Formula  Symmetry  System  Theory  Remark  Result
orthorhombic WHfO₄  No. 65  (010) surface, d_slab = 13.9 Å  r²SCAN  -  density of states within about 0.2 eV of the Fermi level 0.587 states/eV per atom
monoclinic IrTe₂  No. 12  -  r²SCAN  -  density of states within about 0.2 eV of the Fermi level 0.195 states/eV per atom
ZrTaC2  R-3m  -  PBEsol  -  density of states within about 0.2 eV of the Fermi level 0.281 states/eV per atom; mean Fermi velocity 7.288 10⁵ m/s
CrB-type CaSi  Cmcm  (100) surface, 11.2 Å film  PBEsol  -  density of states within about 0.2 eV of the Fermi level 0.542 states/eV per atom
2H-TaS2  P63/mmc  sheet, 4 layers  r²SCAN  -  density of states within about 0.2 eV of the Fermi level 0.720 states/eV per atom
rhombohedral GeSb₂Te₄  No. 166  (101̄1) surface, d_slab = 3.7 Å  PBE  -  density of states within about 0.2 eV of the Fermi level 0.523 states/eV per atom
monoclinic NiFe₂Se₃  No. 11  atomically thin sheet, 1-layer slab  LDA  -  density of states within about 0.2 eV of the Fermi level 0.656 states/eV per atom; spin polarisation near the Fermi level 4.49 %; largest spin moment on one atom 0.260 μB
Sn₈AuPd  -  (010) slab, slab thickness of about 12 Å, indexed in the ordered cell, Sn atoms nearest the surface replaced with Bi  r²SCAN  doubtful  density of states within about 0.2 eV of the Fermi level 0.489 states/eV per atom
cubic NiAs₂  No. 225  -  PBE  -  density of states within about 0.2 eV of the Fermi level 0.322 states/eV per atom; shear modulus (Hill average) 28.88 GPa; Young's modulus (Hill average) 79.84 GPa; elastic constant C11 166.6 GPa; elastic constant C12 85.97 GPa; elastic constant C44 23.04 GPa
fcc Ni  -  (001) surface, d_slab = 3.5 Å  PBEsol  -  density of states within about 0.2 eV of the Fermi level 1.805 states/eV per atom; spin polarisation near the Fermi level -79.18 %; largest spin moment on one atom 0.765 μB
tetragonal Zr₂CN  No. 123  -  r²SCAN  -  density of states within about 0.2 eV of the Fermi level 0.232 states/eV per atom; mean Fermi velocity 8.618 10⁵ m/s
Co2PBr  P-6m2  (11-20) surface, 6.5 Å film  PBE  -  density of states within about 0.2 eV of the Fermi level 0.980 states/eV per atom
NiZnSn2  P-3m1  (10-10) surface, 10.8 Å film  LDA  -  density of states within about 0.2 eV of the Fermi level 0.452 states/eV per atom
half-Heusler PtMnSb  -  (110) surface, d_slab = 8.8 Å  r²SCAN+rVV10  -  density of states within about 0.2 eV of the Fermi level 0.417 states/eV per atom; spin polarisation near the Fermi level 19.72 %; largest spin moment on one atom 4.212 μB
TaW2  Fmmm  (001) surface, 6.8 Å film  PBE  -  density of states within about 0.2 eV of the Fermi level 0.943 states/eV per atom
orthorhombic W₇Ti  No. 65  -  PBEsol  -  density of states within about 0.2 eV of the Fermi level 0.564 states/eV per atom